Compound; Space group; System; Functional; Remark; Result
β-Ga2O3; -; germanium atom occupying a gallium lattice site paired with a zinc atom occupying a gallium lattice site, ground-state configuration in each charge state; HSE; not checked against measurements; "formation energy change ΔE_form of the defect in charge state 0 for a -1.5% hydrostatic change in cell volume 26 meV; formation energy change ΔE_form of the defect in charge state 0 for a +1.5% hydrostatic change in cell volume -28 meV; change in defect formation energy at -2% biaxial strain in the (001) plane for charge state 0 44 meV; change in defect formation energy at +2% biaxial strain in the (001) plane for charge state 0 -62 meV; formation energy change ΔE_form of the defect in charge state 0 (uniaxial stress ∥ [100], -1% strain) 7 meV; formation energy change ΔE_form of the defect in charge state 0 (uniaxial stress ∥ [100], +1% strain) -8 meV"
gas-phase ion-pair formation e⁻ + SbMe2(OSiMe3) → SbMe2⁺ + OSiMe3⁻ + e⁻; -; -; PBE0-D3(BJ)//ωB97X-D3(BJ); not checked against measurements; thermochemical onset at 0 K 8.34 eV
uncovered (0001) face of cobalt; -; adsorbed product of the step Co(C5H5)(CO)* → Co(C5H5)* + CO* (earlier: CoCp(CO)2 dissociates at its bond to CO), coverage = 1.19/nm2; r2SCAN on r2SCAN+rVV10 geometries; the product may have lower forms; work function with the adsorbate present 4.82 eV
Au_5 cluster on a 1T-PtSe2 monolayer; -; unreacted with the surface; r2SCAN+rVV10; "this method missed its lab check; the flat form isn't level"; flat-lying to heaped or upright conversion energy 0.00 eV
a-InZnO (In:Zn = 1:5); -; "Zn atom (bonded to 4 O; 3.49 Å from the defect) at interstitial H (charge +1; as a hydroxyl; nearest metals Zn at 2.3 Å, Zn at 2.3 Å, Zn at 2.6 Å, Zn at 2.6 Å and Zn at 2.7 Å)"; r²SCAN; "such values missed their lab check; a learned potential made the glass; the sign means little, as η is near 1"; "C_Q (e²qQ/h) of ⁶⁷Zn -15.6 MHz; asymmetry parameter of the nuclear quadrupole interaction 0.93"
2D NbOI2 (monolayer, NbOI2 prototype); -; +2% strain along the halide-bridged axis only, chain axis clamped, geometry relaxed from a polar starting point; LDA; "the same calculation in r2SCAN+rVV10 missed its lab check; it has no polar well"; metal-site polar displacement along the M–O chains 0.000 angstrom
FE Hf0.5Zr0.5O2(111) (Pca2_1) between (111)-oriented rhodium plates with no voltage across them; -; 6 cation planes thick, ordered alloy, fcc Rh strained to fit the film, abrupt single-domain model, polarization counted from cubic fluorite, with 1 O added for each outermost cation at its top interface, polarized away from the top interface; r2SCAN+rVV10; "not checked against measurements; includes any change in the interface's reconstruction"; energy relative to the stoichiometric interface (O2 reference at 0 K, uncorrected) -1.53 eV per O added
bixbyite In2O3; Ia-3; chromium atom occupying an indium lattice site, charge +2, spin 1/2, on the In site with 6 O at a mean 2.19 Å, about C2 symmetry, nucleus: O with 1 Cr at 1.82 Å and 3 In at 2.32 to 2.36 Å, 1.82 Å from the atom with the most spin, mean of 2 alike; r2SCAN on HSE06 geometries; -; local spin population from Voronoi analysis 0.026 electrons
the aqueous reaction CH3C(O)OOH + SiH2(OH)(GeH3) → CH3COOH + SiH(OH)2(GeH3); -; undissociated molecules at 1 mol/L in pure water, no explicit solvent; PBE0-D3(BJ)/SMD//B3LYP-D4; checked against only a few measurements; Gibbs free energy of reaction at 25 °C -432.0 kJ/mol
MgF2(110) surface; -; ligand transfer F* + SnCl4 → Cl* + SnFCl3, which hands Cl to a top Mg atom (originally bonded to 5 F), simulation cell with a 1.58 nm² cross-section parallel to the surface; RPBE//r2SCAN+rVV10; "not checked against measurements; the product has a lower form"; "reaction energy from the separated reactants to the separated products 1.58 eV; desorption energy of the volatile product 0.55 eV"
amorphous In-Zn oxide (In:Zn = 2:1); -; "In atom (neighbours O at 2.11, 2.13, 2.14, 2.14 and 2.18 Å; nearest metal Zn at 3.14 Å; 4.79 Å from the defect) at an O vacancy holding one H (charge 0; as H on metal; the missing O was bonded to 2 In and 1 Zn; nearest metals In at 2.1 Å, In at 2.2 Å, Zn at 2.8 Å, In at 3.5 Å and Zn at 3.7 Å)"; HSE06 on r2SCAN geometries; "a learned potential made the glass; it may ionize in a larger cell; this form is never the stable one in HSE06"; "s contribution to the local spin moment in the PAW sphere 0.003 electrons; spin-up minus spin-down p occupancy of the atom's PAW sphere 0.000 electrons; d-orbital spin population in the atom's PAW sphere 0.001 electrons"
wurtzite AlN; -; tin atom occupying an aluminum lattice site, charge 0, spin 1/2, about Cs symmetry, nucleus: Al with 4 N at 1.88 to 1.89 Å, 3.06 Å from the atom with the most spin, mean of 2 alike; PBEsol on HSE06 geometries; this charge is never the stable one; "²⁷Al C_Q -2.02 MHz; local spin population from Voronoi analysis 0.003 electrons"
NiSi2; Fm-3m; Co randomly substituted for Ni, concentration 36% on the nickel sublattice, 12.1 per 100 sites overall; GGA-PBEsol; -; "root mean square deviation (RMSD) of atomic positions from the lattice sites 0.03 angstrom; ε_max, largest principal strain against the volume-matched perfect crystal, in any cell, ±2 pp 0.3 %"
TaF* to Ta* + F* step over Al-terminated Al3Ta(110) pre-covered by C at 9.3 per nm²; -; 1.4 nm² of surface per periodic cell; harmonic transition-state theory on RPBE//rev-vdW-DF2; "the surface itself rearranges; the layer rearranges into a lower form than its reference; the layer has a lower arrangement that the search missed; the barrier may be too high, as the path starts above the reactants' lowest state; the saddle has no imaginary mode on a rigid slab; counts from the reactant's rearranged layer; the top may be too high, as its layer is in a higher form than the reactant's; the search may have missed a lower arrangement of the layer; may include a further rebuilding of the surface; the barrier may be too low, as DFT didn't follow the whole path"; log10 of the reverse rate constant in s⁻¹ at 300 °C, per site at unit coverages -8.2
In replacing P near the interface between pseudomorphic In0.5Ga0.5As and the InP(001) substrate; -; 5.2 Å into the InP from interface 1, site bonded to 4 In; HISS; "one site in one model; the same calculation in HSE06 missed its lab check"; "(+1/0) charge transition level above the VBM of In0.5Ga0.5As 0.25 eV; (0/-1) charge transition level above the VBM of In0.5Ga0.5As 0.60 eV"
vapor-phase conversion of RhF6 to Rh((CH3)3CNH)F5 by protonolysis with (CH3)3CNH2 (byproduct HF); -; -; ωB97X-D3(BJ); "a species has a lower, rearranged form; a species is a high-lying quartet, not what would really form"; "entropy of reaction at 298 K and 1 bar -1.3 J/(mol K); ZPE contribution to the enthalpy of reaction -12.1 kJ/mol"